SiH₄/C54-TiSi₂(111) (Si-terminated) was studied in detailed balance with unit sticking on optB88-vdW//rev-vdW-DF2 (remark: the same calculation in rev-vdW-DF2 missed its lab check on binding energies; a pose with a barely broken bond is lower; some starts fell apart, so it may be short-lived), where its lg(k_des/s⁻¹) at T = 200 °C equals 11.2, its lg(k_des/s⁻¹) at T = 300 °C equals 11.5 and its lg(k_des/s⁻¹) at T = 400 °C equals 11.6. A vacancy–W defect pair (Vac_Ga–W_In) in ZnGaInO₄ (P2/m) (Ga and Zn ordered in rows, charge +1, spin 1/2, on the In site with 6 O at a mean 2.19 Å, about C1 symmetry, nucleus: O with 2 Zn at 1.96 to 1.97 Å and 1 Ga at 2.15 Å, with the most spin) was studied in PBEsol on HSE06 geometries (remark: not fully relaxed), where its isotropic ¹⁷O HFCC equals -19.9 MHz, its uniaxial hyperfine constant b of the oxygen-17 nucleus (A∥ = a + 2b) equals -79.5 MHz, its ¹⁷O NQCC equals -7.28 MHz and its spin density integrated over the atom's Voronoi cell equals 0.555 electrons. Within ωB97M-V//PBE0-D3(BJ), the gas-phase reaction Sb(iBu)3 → Sb(iBu)2 + iBu is found to have a BDE at 298 K of 239.3 kJ/mol, a reaction free energy at 298 K and 1 bar of 177 kJ/mol, a reaction free energy at 500 K and 1 bar of 133 kJ/mol and a reaction free energy at 700 K and 1 bar of 88 kJ/mol. C on Nb's site in ferroelectric LiNbO3 (R3c) was studied in r2SCAN, where its minimum C–O interatomic distance in charge state +3 equals 1.26 Å, its distance of the C atom from the lattice site, charge +3 equals 1.17 Å, its minimum C–O interatomic distance in charge state -1 equals 1.30 Å and its distance of the C atom from the lattice site, charge -1 equals 1.00 Å. Within r2SCAN+rVV10, a free-standing (100) film of 4 cation layers cut from antipolar orthorhombic (Pbca) ZrO2 (indexed on a 10.1 × 5.3 × 5.1 Å cell, bare) (remark: not checked against measurements) is found to have an average Bader charge on the cations of cation plane 1, counting inwards from the surface (mean of the two sides) of 2.59 e and an average Bader charge on the cations of cation plane 2, counting inwards from the surface (mean of the two sides) of 2.67 e. Within r2SCAN+rVV10, the reaction N-H* + HfCl4 → N-HfCl3* + HCl at a full inhibitor layer of butylamine (bound by BuNH2 → C4H11N*; 1.7 per nm²), less one molecule per cell, on amorphous Si3N4 with 4.3 NH2 and 4.3 NH per nm² (1.16 nm² cell) (remark: not checked against measurements; its edge-sharing tetrahedra may be unusually reactive; one patch of a glass that a learned potential made; the slab has a lower form) is found to have a ΔE_rxn (separated reactants → separated products) of -0.95 eV. Within RPBE on r2SCAN+rVV10 geometries, single Ag atom on unsupported graphene with a six-carbon hole (one ring) functionalized with F, one per rim atom on all 6 rim atoms (remark: not checked against measurements) is found to have a cross-layer diffusion barrier starting at the landing site of 2.32 eV. Pd₂BaSb₂ (P4/nmm) (r2SCAN structure) was studied in HSE06 + Boltzmann transport with a constant mean free path (remark: the same calculation in r2SCAN missed its lab check; so anisotropic that a polycrystal's value can lie far from the mean), where its ordinary Hall effect (OHE) coefficient in a weak a-axis magnetic field at 295 K (negative for electrons) equals 0.181 ×10⁻¹⁰ m³/C, its ordinary Hall resistivity per unit field ρH/B at 295 K for weak B along c (negative for electron-like conduction) equals -1.39 ×10⁻¹⁰ m³/C and its orientationally averaged weak-field ordinary Hall coefficient at 295 K equals -0.342 ×10⁻¹⁰ m³/C.